Simulation summary

When BaIr₂Sr (Pmc2₁) is calculated with LAK (remark: doubtful: it includes the strain energy of another functional's geometry), the formation energy referenced to the Pnma phases of BaIr and SrIr is 8.394 meV/atom.